Computed values

| Compound | Space group | Functional | Result |
|---|---|---|---|
| orthorhombic Sc₃PdGaAl₂Ge₂ | Amm2, no. 38 | r2SCAN meta-GGA | germanium 4p density of states at the Fermi energy per eV per germanium atom 0.14 |
| trigonal Li₂Pd₃Al | P3̄m1, no. 164 | r2SCAN meta-GGA | palladium 4d density of states at the Fermi energy per eV per palladium atom 0.081; aluminum 3p density of states at the Fermi energy per eV per aluminum atom 0.34 |
| rhombohedral Mg₂Pd₄GaSn | R3̄m, no. 166 | r2SCAN meta-GGA | palladium 4d density of states at the Fermi energy per eV per palladium atom 0.19; gallium 4s density of states at the Fermi energy per eV per gallium atom 0.069; gallium 4p density of states at the Fermi energy per eV per gallium atom 0.43; tin 5s density of states at the Fermi energy per eV per tin atom 0.065; tin 5p density of states at the Fermi energy per eV per tin atom 0.48 |
| tetragonal Rb₅Au₂Te | I4/mcm, no. 140 | r2SCAN meta-GGA | gold 5d density of states at the Fermi energy per eV per gold atom 0.012; tellurium 5s density of states at the Fermi energy per eV per tellurium atom 0.070; tellurium 5p density of states at the Fermi energy per eV per tellurium atom 0.28 |
| monoclinic Sc₆InP₂S₃ | C2/m, no. 12 | r2SCAN meta-GGA | scandium 3d density of states at the Fermi energy per eV per scandium atom 0.51; indium 5s density of states at the Fermi energy per eV per indium atom 0.005; indium 5p density of states at the Fermi energy per eV per indium atom 0.45; phosphorus 3p density of states at the Fermi energy per eV per phosphorus atom 0.064; sulfur 3p density of states at the Fermi energy per eV per sulfur atom 0.061 |
| monoclinic La₂Cr₂Ge₂N | C2/m, no. 12 | r2SCAN meta-GGA | lanthanum 5d density of states at the Fermi energy per eV per lanthanum atom 0.19; lanthanum 4f density of states at the Fermi energy per eV per lanthanum atom 0.042; chromium 3d density of states at the Fermi energy per eV per chromium atom 0.41; germanium 4s density of states at the Fermi energy per eV per germanium atom 0.012; germanium 4p density of states at the Fermi energy per eV per germanium atom 0.16; nitrogen 2p density of states at the Fermi energy per eV per nitrogen atom 0.073 |
| Ti4Co3Zn | Pmmm | r2SCAN meta-GGA | titanium 3d density of states at the Fermi energy per eV per titanium atom 0.89; cobalt 3d density of states at the Fermi energy per eV per cobalt atom 0.20; zinc 3d density of states at the Fermi energy per eV per zinc atom 0.020 |
| RhPt12Ga3 | P4/mmm | r2SCAN meta-GGA | rhodium 4d density of states at the Fermi energy per eV per rhodium atom 1.69; platinum 5d density of states at the Fermi energy per eV per platinum atom 0.89; gallium 4s density of states at the Fermi energy per eV per gallium atom 0.068; gallium 4p density of states at the Fermi energy per eV per gallium atom 0.096 |